DFT results

Compound  System  Theory  Remark  Energy required for removal at the least strongly held site found, any ligands being taken from the surface [eV]
Si(111)-Cl surface with 1.7 nm⁻² of additional adsorbed Cl on top of one Cl per top Si atom  removal of one surface atom as SiCl(g), 1.15 nm² cell  RPBE//r2SCAN+rVV10  not checked against measurements; a rebuilt layer, which a real surface needn't reach; an upper bound  3.97
initially clean Ge(100)-p(2×2) with buckled dimers after adsorption of 6.3 F atoms per nm²  removal of one surface atom as GeF2(g), 1.28 nm² cell  HSE06//r2SCAN+rVV10  not checked against measurements; an upper bound  2.62
F adsorbed on clean Al(110), coverage 8.9 nm⁻²  removal of one surface atom as AlF(g), 0.90 nm² cell  r2SCAN+rVV10  not checked against measurements; a rebuilt layer, which a real surface needn't reach; an upper bound  2.99
F-substituted, OH-terminated amorphous InGaZnO4 (rearranged, 6.9 OH nm⁻² replaced)  removal of one surface atom as ZnF2(g), 1.16 nm² cell  HSE06//r2SCAN+rVV10  not checked against measurements; an upper bound; one patch of a glass that a learned potential made  3.37
rearranged form of fluorinated β-Ga2O3(010), with terminal F and bridging F, after replacing 2.9 O per nm² by 2 F each  removal of one surface atom as GaF3(g), 1.37 nm² cell  r2SCAN+rVV10  not checked against measurements; a rebuilt layer, which a real surface needn't reach; an upper bound  4.06
amorphous HfO2 with an initial OH coverage of 6.7 nm⁻², after substitution of 5.0 OH/nm² by F  removal of one surface atom as HfF4(g), 1.20 nm² cell  HSE06//r2SCAN+rVV10  not checked against measurements; a rebuilt layer, which a real surface needn't reach; an upper bound; one patch of a glass that a learned potential made  4.37
initially bare AlN(10-10), after adsorbing 6.5 HCl per nm²  removal of one surface atom as NH3(g), 0.93 nm² cell  HSE06//r2SCAN+rVV10  not checked against measurements; an upper bound  4.56
S adsorbed on clean Mo(100), coverage 2.5 nm⁻²  removal of one surface atom as Mo(g), 0.79 nm² cell  rev-vdW-DF2//r2SCAN+rVV10  not checked against measurements; an upper bound; r2SCAN+rVV10's magnetism here may be an artefact  7.40
initially bare Cu(111), after adsorbing 13.7 Br per nm²  removal of one surface atom as CuBr2(g), 0.66 nm² cell  r2SCAN+rVV10  not checked against measurements; a rebuilt layer, which a real surface needn't reach; an upper bound  2.36
fluorinated wurtzite-phase ZnO(10-10) in a rearranged configuration carrying F, with O atoms replaced at an areal density of 0.7 nm⁻², each by 2 F  removal of one surface atom as ZnF2(g), 1.34 nm² cell  RPBE//r2SCAN+rVV10  not checked against measurements; a rebuilt layer, which a real surface needn't reach; an upper bound  1.87
initially bare amorphous Al2O3, after adsorbing 2.7 HF per nm²  removal of one surface atom as H2O(g), 1.11 nm² cell  r2SCAN+rVV10  not checked against measurements; a rebuilt layer, which a real surface needn't reach; an upper bound; one patch of a glass that a learned potential made  3.30
rearranged, initially bare β-Si3N4(0001) with 1.3 N/nm² each replaced by 3 Cl  removal of one surface atom as SiCl4(g), 1.50 nm² cell  HSE06//r2SCAN+rVV10  not checked against measurements; a rebuilt layer, which a real surface needn't reach; an upper bound  9.44
initially bare RuAl(110), after adsorbing 4.0 N per nm²  removal of one surface atom as Ru(g), 1.00 nm² cell  rev-vdW-DF2//r2SCAN+rVV10  not checked against measurements; an upper bound; r2SCAN+rVV10's magnetism here may be an artefact  8.60
Cl-substituted, OH-terminated amorphous SiO2 (rearranged, 4.1 OH nm⁻² replaced)  removal of one surface atom as SiCl4(g), 1.45 nm² cell  RPBE//r2SCAN+rVV10  not checked against measurements; a rebuilt layer, which a real surface needn't reach; an upper bound; one patch of a glass that a learned potential made  7.23
clean (110) surface of InP following HF adsorption to a coverage of 0.7 molecules/nm²  removal of one surface atom as InF(g), 1.47 nm² cell  r2SCAN+rVV10  not checked against measurements; an upper bound  2.82
F-covered NiAl(110) at a coverage of 8.7 F atoms/nm², starting from the clean surface  removal of one surface atom as AlF3(g), 0.92 nm² cell  rev-vdW-DF2//r2SCAN+rVV10  not checked against measurements; a rebuilt layer, which a real surface needn't reach; an upper bound  3.63
O adsorbed on clean Ru(10-10), coverage 6.5 nm⁻²  removal of one surface atom as RuO3(g), 0.92 nm² cell  r2SCAN+rVV10  not checked against measurements; an upper bound; r2SCAN+rVV10's magnetism here may be an artefact  8.68
fluorinated TiO2(110) (rutile, rearranged, with terminal F and μ-F) + 7.0 adsorbed HF per nm²  removal of one surface atom as H2O(g), 1.15 nm² cell  r2SCAN+rVV10  not checked against measurements; a rebuilt layer, which a real surface needn't reach; an upper bound; sensitive to the slab's thickness  1.34
Si0.5Ge0.5(100)-(2×1), one Cl per dimer atom, with 4.9 Cl per nm² then replaced by F  removal of one surface atom as SiF4(g), 1.23 nm² cell  RPBE//r2SCAN+rVV10  not checked against measurements; a rebuilt layer, which a real surface needn't reach; an upper bound; one random arrangement of the alloy  0.92